{"compound": "β-Si3N4(0001) with 6.0 OH/nm² and 6.0 NH/nm²", "system": "reaction O-H* + Ru(acac)3 → O-Ru(acac)2* + Hacac (Ru(acac)3 = tris(acetylacetonato)ruthenium), slab cell with a surface area of 1.50 nm²", "method": "r2SCAN+rVV10", "remark": "this method missed its lab check on barriers; the saddle covers only part of the step; the slab has a lower form", "apparent activation energy relative to the separated reactants [eV]": 0.05}
{"compound": "non-crystalline SiO2 with 4.1 surface OH groups per square nanometer", "system": "reaction O-H* + Ru(tmm)(CO)3 → O-Ru(CO)3(tmm·H)* (Ru(tmm)(CO)3 = tricarbonyl(trimethylenemethane)ruthenium) at a full inhibitor layer of (tert-butyl)(dimethylamino)dimethylsilane (bound by SiMe2(tBu)(NMe2) + H* → SiC6H15* + C2H7N; 2.1 per nm²), less one molecule per cell,, slab cell with a surface area of 1.45 nm²", "method": "rev-vdW-DF2//r2SCAN+rVV10", "remark": "not checked against measurements; from a constrained structure, not a true saddle; one patch of a glass that a learned potential made; the slab has a lower form", "apparent activation energy relative to the separated reactants [eV]": 0.70, "transition-state energy relative to the adsorbed state [eV]": 1.25, "ΔETS = ETS(with inhibitor) − ETS(without inhibitor), best site on each surface [eV]": 0.46}
{"compound": "Ru(0001) (clean surface)", "system": "reaction Mo(cht)(CO)3 → Mo(cht)(CO)2* + CO* (Mo(cht)(CO)3 = tricarbonyl(cycloheptatriene)molybdenum), slab cell with a surface area of 1.01 nm²", "method": "rev-vdW-DF2//r2SCAN+rVV10", "remark": "r2SCAN+rVV10 missed its lab check on barriers; a higher saddle may lie on the way; a lower path may exist", "apparent activation energy relative to the separated reactants [eV]": -3.82}
{"compound": "W(110) (clean surface)", "system": "reaction HfCl4 → HfCl3* + Cl* at a full inhibitor layer of trimethoxy(propyl)silane (bound by Si(nPr)(OMe)3 → SiC5H13O2* + CH2O* + ½ H2; 2.0 per nm²), slab cell with a surface area of 1.48 nm²", "method": "rev-vdW-DF2//r2SCAN+rVV10", "remark": "not checked against measurements; a lower path may exist; the inhibitors move aside, over an unknown barrier; the top may be a constrained point on the way into the layer", "apparent activation energy relative to the separated reactants [eV]": -0.33, "ΔETS = ETS(with inhibitor) − ETS(without inhibitor), best site on each surface [eV]": 2.28}